Calculated properties

tin telluride (Sn3Te4) in R-3m, (01-12) surface plane, outermost layer a half-occupied layer of Te, subsurface Sn, a half-occupied layer of Te and Sn by r2SCAN+rVV10 -> work function 5.12 eV